Calculated properties

formula & system & theory & remark & result \\
\hline
4H-SiC & Sn-for-Si substitution (Sn$_{\mathrm{Si}}$), polytype 4H, site Si_h, charge state 0 & PBEsol & from a small supercell, whose images affect the defect strongly & radial distance R of the 3 nearest C atoms from Sn 2.08 Å; Sn–C stretching force constant for the 3 nearest C neighbors 12.7 eV/Å²; separation between tin and its 4th closest neighboring carbon atom 2.09 Å; Sn–C stretching force constant for the 4th nearest C atom 11.7 eV/Å² \\
the gas-phase dissociative ionization e⁻ + HfF2(OH)2 → HfF2(OH)⁺ + OH + 2 e⁻ & - & B2GP-PLYP-D3(BJ)//ωB97X-D3(BJ) & not checked against measurements & thermodynamic energy threshold E$_{thr}$ at 0 K 13.21 eV \\
gas-phase ligand exchange Ru(MeCp)2 + AlH3 → RuH(MeCp) + AlH2(MeCp) & - & transition-state theory with Eckart tunneling on ωB97M-V//ωB97X-D3(BJ) & not checked against measurements; in ωB97M-V at 300 °C it's limited by the products' separation, so only an upper bound & log10 k at 100 °C (high-pressure limit, k in cm³ molecule⁻¹ s⁻¹) -43.6; log10 k at 200 °C (high-pressure limit, k in cm³ molecule⁻¹ s⁻¹) -35.5; log10 k at 300 °C (high-pressure limit, k in cm³ molecule⁻¹ s⁻¹) -30.2; log10 k at 400 °C (high-pressure limit, k in cm³ molecule⁻¹ s⁻¹) -26.5 \\
W adatom on W(100) & - & transition-state theory on r2SCAN+rVV10 & this method missed its lab check on barriers; probably depends on the cell's size; the slab's magnetism may be an artefact & hopping rate per path in the easiest direction at 25 °C 4.6e-21 s⁻¹; hopping rate per path in the easiest direction at 100 °C 1.8e-14 s⁻¹; hopping rate per path in the easiest direction at 250 °C 5.7e-07 s⁻¹; hopping rate per path in the easiest direction at 400 °C 0.0082 s⁻¹ \\
amorphous 3:1:1 indium-gallium-zinc oxide & O atom (bonded to 2 In, 1 Ga and 1 Zn at 1.87 to 2.54 Å), quenched structure 3, no defects & LAK on r2SCAN geometries & such values missed their lab check; a learned potential made the glass & ¹⁷O C_Q -2.45 MHz \\
gas-phase ion-pair formation e⁻ + SnH2(NHMe2) → SnH2⁻ + HNMe2⁺ + e⁻ & - & r2SCAN-D4//ωB97X-D3(BJ) & not checked against measurements & thermodynamic energy threshold E$_{thr}$ at 0 K 7.71 eV \\
amorphous Al$_2$O$_3$ with 7.2 OH/nm² & MoCl5 adsorbed on a full inhibitor layer of benzotriazole (bound by benzotriazole + OH* → C6H4N3* + H2O; 3.6 per nm²), 1.11 nm² of surface per supercell & r2SCAN+rVV10 & one patch of a glass that a learned potential made; the slab has a lower form & minimum interatomic distance between Cl of the adsorbed molecule and H of the inhibitor layer 2.82 Å; vertical distance of the precursor's Mo above the undisturbed layer's highest heavy atom 1.6 Å; adsorbate net charge from Bader analysis -0.10 e \\
methylated amorphous SiO2 (a model of SiOCH), with 2.8 Si-CH3 and 1.4 OH per nm² & reaction [C2H3O2]* + Hf(NMe2)4 → NMe2* + [C2H3O2]Hf(NMe2)3 (Hf(NMe2)4 = tetrakis(dimethylamido)hafnium) at a full inhibitor layer of acetic acid (bound by AcOH + OH* → C2H3O2* + H2O; 0.7 per nm²), 1.45 nm² cell & r2SCAN+rVV10 & not checked against measurements; a higher saddle may lie on the way; an unconfirmed saddle; one patch of a glass that a learned potential made; the slab may have a lower form & ΔE$_{TS}$ (vs. separated reactants) 0.21 eV; barrier height measured from the adsorbed state 1.01 eV \\